Compound & Space group & Case & measured & Theory & Result \\
\hline
Mg5Rh4Ir & P4/mmm & - & - & r²SCAN & electric field gradient Vzz at Ir 0.76 ×10²¹ V/m²; ηQ(Ir) 0.00; Ir quadrupolar coupling constant CQ (absolute value) 15.1 MHz; Ir NQR frequency ν_NQR (highest line) 7.54 MHz \\
RhSbS3 & Pnma & native Rh interstitial (Rh_i) & - & DD-RSH-CAM & ε(+3/+2) − Ev 0.29 eV; Ec − ε(+3/+2) 0.88 eV; ε(0/−1) − Ev 0.66 eV; Ec − ε(0/−1) 0.52 eV \\
BaAl2GeS6 & P1 & - & - & r²SCAN & root-mean-square displacement of Ba along one axis at 0 K 0.050 Å; root-mean-square displacement of Al along one axis at 0 K 0.052 Å; root-mean-square displacement of Ge along one axis at 0 K 0.042 Å; root-mean-square displacement of S along one axis at 0 K 0.055 Å \\
indium gallium zinc oxide & R3m & Mn substituting for Zn (Mn_Zn), in the growth that favours it most & - & r2SCAN with HSE06 band edges & defect formation energy E^f for a mid-gap Fermi level -0.93 eV \\
ZrMn2Pt9 & P4/mmm & - & - & r2SCAN+SOC & MCA constant 0.048 MJ/m³; magnetic anisotropy energy (MAE) 0.028 meV per magnetic atom \\
stannite copper zinc germanium selenide & I-42m & on the HSE06 structure & Cu2ZnGeSe4 (tetragonal): band gap = 1.63 eV & G0W0@r2SCAN & calculated E_gap 0.69 eV \\
KSrVO4 & P212121 & at 600 K & - & r²SCAN & phonon frequency at 90% of cumulative κ_lat (grain size 100 nm) 391 1/cm \\
CoNi6Rh2 & C2/m & - & - & r2SCAN+SOC & MCA constant 0.72 MJ/m³; magnetic anisotropy energy (MAE) 0.066 meV per magnetic atom; anisotropy field 2.0 T; magnetic hardness parameter √(K/(μ₀M_s²)) 1.03; upper bound on (BH)_max 168 kJ/m³ \\